Calculated properties

IrCo<sub>2</sub>CuAl<sub>4</sub> (R-3m, No. 166) by hybrid DFT (HSE06) (remark: doubtful: the cells may be in different spin or electronic states, so their differences needn't come from the stated change) → volume 12.2 Å^3/atom